Simulation summary

r²SCAN gives N on Ga's site in wurtzite GaN in P63mc (charge +1, C3v symmetry, local vibrational mode: the 4th highest of 5, in a phonon gap) (remark: its lab check passed, but had no case like this) a harmonic wavenumber shift Δν for ¹⁵N-for-¹⁴N substitution at the defect's nitrogen atom of -5.0 cm-1 and a harmonic wavenumber shift on replacing a nearby ¹⁴N with ¹⁵N of -4.7 cm-1.
LAK on r2SCAN geometries predicts that an In atom (neighbours O at 2.08, 2.11, 2.14, 2.17 and 2.20 Å; nearest metal Zn at 3.06 Å; 4.86 Å from the defect) at an O vacancy holding one H (charge 0; as H on metal; the missing O was bonded to 2 In and 2 Zn; nearest metals In at 2.0 Å, Zn at 2.0 Å, In at 2.2 Å, Zn at 2.7 Å and Ga at 3.6 Å) in amorphous mixed oxide of indium, gallium and zinc in the atomic proportions 5:1:6 (remark: a learned potential made the glass; this form is never the stable one in HSE06) has an atomic s spin population ρs in the PAW sphere of 0.001 electrons, a spin-up minus spin-down p occupancy of the atom's PAW sphere of 0.001 electrons and a local d spin magnetization in the PAW sphere of 0.000 electrons.
B2GP-PLYP-D3(BJ)//ωB97X-D3(BJ) gives the splitting of a free WSCl2 molecule into neutral WCl2 and S fragments (remark: not checked against measurements; a ground state's spin is unsure) a BDE(0 K) of 5.77 eV.
r²SCAN predicts that Hf0.5Zr0.5O2 + 9.38 at.% Pb (cation basis), orthorhombic Pbca, antipolar, with 4.69% of O sites empty to balance the dopant charge (stress-free, Zr15Hf14Pb3O61 SQS supercell, one configuration) (remark: not checked against measurements) has a smallest pseudocubic lattice constant of 5.017 angstrom, a length of the middle pseudocubic axis of 5.154 angstrom and a long-axis lattice parameter of the pseudocubic cell of 5.294 angstrom.
transition-state theory on r2SCAN+rVV10 predicts that the reaction Si-CH3 + HF → Si-F + CH4 of one molecule with one Si-CH3 bond in organosilicate glass (SiCOH) with CH3/Si = 1/3 (Si30C10O55H30 model) (attack at the Si of one SiO3C1 unit, 1.84 Å bond picked for low saddle-point energy, leaving C attached to 3 H and 1 Si at 110°, 111° and 112° to this bond) (remark: not checked against measurements; the glass is a bond-switching model; no tunnelling or back reaction) has a log10 prefactor (s⁻¹, incl. ZPE term, 25 °C) of 13.6, a lg k at 400 °C (rate constant k in s⁻¹, reactant molecule already beside the bond) of 0.3, a log10 of the reaction rate per bond in s⁻¹ at 400 °C, in equilibrium with the gas at 1 bar of -3.4, a log10 prefactor (s⁻¹, incl. ZPE term, 400 °C) of 12.6, a lg k at 900 °C (rate constant k in s⁻¹, reactant molecule already beside the bond) of 5.3 and a log10 of the reaction rate per bond in s⁻¹ at 900 °C, in equilibrium with the gas at 1 bar of 0.5.
binary-encounter-Bethe (BEB) theory on Hartree-Fock orbitals with an ωB97M-V threshold predicts that gaseous Si(vinyl)F3 (name: trifluoro(vinyl)silane) (remark: not checked against measurements) has a total ionization cross section at an incident electron energy of 12 eV of 0.0755 Å², a total ionization cross section at an incident electron energy of 15 eV of 0.481 Å², a total ionization cross section at an incident electron energy of 20 eV of 1.55 Å², a total ionization cross section at an incident electron energy of 30 eV of 4.43 Å², a total ionization cross section at an incident electron energy of 50 eV of 7.46 Å² and a total ionization cross section at an incident electron energy of 70 eV of 8.58 Å².
CCSD(T)//ωB97X-D3(BJ) gives the gas-phase dissociative ionization e⁻ + SnH2(NHMe2) → SnH2⁺ (as loosely held pieces) + HNMe2 + 2 e⁻ (remark: not checked against measurements) a thermochemical threshold at 0 K of 8.82 eV.
ωB97M-V without VV10//ωB97X-D3(BJ) gives gaseous Te(NCO)2 (name: bis(isocyanato)tellurium) a permanent dipole moment (PDM) of 2.77 D.
optB88-vdW//rev-vdW-DF2 gives the reaction cyclo[C(O)CHCHCHCHCHCHCH]* → cyclo[C(O)CCHCHCHCHCHCH]* + H* on Cu(111) (remark: the same calculation in rev-vdW-DF2 missed its lab check) a forward barrier Ea,fwd, referenced to the adsorbed reactant of 1.40 eV.
rev-vdW-DF2 predicts that W(110) with adsorbed cyclo-CH2CH2CH2CH2CH2 (remark: this method missed its lab check on binding energies) has a ΔG_ads (harmonic approximation, 200 °C, 10 Pa) of 0.56 eV, a ΔG_ads (harmonic approximation, 300 °C, 10 Pa) of 0.80 eV and a ΔG_ads (harmonic approximation, 400 °C, 10 Pa) of 1.04 eV.
harmonic transition-state theory on r2SCAN+rVV10//rev-vdW-DF2 gives the reaction Al(dmap)Cl* → Al(dmap)* + Cl* on Al/Ni-terminated NiAl(110) (dmap: 1-dimethylamino-2-propoxide) (remark: the same calculation in rev-vdW-DF2 missed its lab check on barriers; a lower minimum than the products' lies just after the saddle) a log10 kb (s⁻¹ per site, unit coverages) at 300 °C of 12.7.
ωB97M-V//ωB97X-D3(BJ) gives the gas-phase dissociation MoCpMe(CO)⁺ → MoMe(CO)⁺ + Cp (remark: not checked against measurements) a dissociation energy (T = 0 K) of 4.47 eV.
r2SCAN + transition-state theory predicts that vacant O site in amorphous In–Zn oxide (In:Zn = 1:5) (structure 2, 150 atoms per cell) (remark: a learned potential made the glass; not checked against measurements; a lower path may be missing) has a log₁₀ Dq (cm² s⁻¹), q = +2, at 100 °C of -23.2, a log₁₀ Dq (cm² s⁻¹), q = +2, at 200 °C of -18.4, a log₁₀ Dq (cm² s⁻¹), q = +2, at 300 °C of -15.3 and a log₁₀ Dq (cm² s⁻¹), q = +2, at 400 °C of -13.1.
rev-vdW-DF2 predicts that CF2(a) → CF(a) + F(a) on the Ir(111) facet has a r(F···C) of the scissile bond in the transition structure of 1.81 angstrom, a transition-state imaginary-mode wavenumber with immobile slab atoms, sign dropped of 304 cm-1, a net adsorbate charge at the transition state from Bader analysis of -0.56 e and a ΔZPE‡ (forward) of -0.04 eV.
ωB97M-V//ωB97X-D3(BJ) predicts that the gas-phase dissociative ionization e⁻ + Ni(vtms)(CO)2 → Ni(CO)2 + SiMe3(vinyl)⁺ + 2 e⁻ (vtms: vinyltrimethylsilane) (remark: not checked against measurements) has a thermochemical threshold at 0 K of 10.56 eV.
harmonic transition-state theory on r2SCAN+rVV10//rev-vdW-DF2 predicts that scission of surface-bound Mo(CO)6 into surface-bound Mo(CO)5 and CO on Mo(110) (remark: the same calculation in rev-vdW-DF2 missed its lab check on barriers) has a log₁₀ of the forward rate constant kf (s⁻¹) at 200 °C of 11.6, a log₁₀ of the forward rate constant kf (s⁻¹) at 300 °C of 11.8, a log₁₀ of the forward rate constant kf (s⁻¹) at 400 °C of 11.9, a log10 kb (s⁻¹ per site, unit coverages) at 300 °C of -0.7 and a base-10 logarithm of the reactive sticking coefficient at 300 °C of 0.0.